First-principles data

Formula	Space group	System	Method	Volume [Å^3/atom]
monoclinic Ni4SiGe3	#8	-	PBE	13.6
orthorhombic GaBNAs	#31	-	PET-MAD-S 1.6 (machine-learned potential)	12.5
hexagonal WMo2N3	#194	-	r2SCAN	10.0
Cd6SSe3Te2	P3m1	-	r2SCAN	30.3
cubic Sr2PbGeO6	#225	-	PBEsol	12.9
orthorhombic Ti3MoCN3	#38	(001) plane strained biaxially by -1%	PBEsol	9.4
tetragonal LaIn2Sn	#123	(110) plane strained biaxially by +1%	PBE	28.0
orthorhombic MgSnO2	#74	-	r2SCAN+D3(BJ)	16.3
TaWRe2P4	Amm2	-	PET-OMat-S (machine-learned potential)	14.7
trigonal Sn2Ge2S7Se	#156	at p = 8 GPa	PBE+D3(BJ)	18.4
cubic CaSbO3	#221	-	PBEsol	14.2
KNbO2S	P4mm	+3% biaxial strain in the (001) plane	PBE	19.3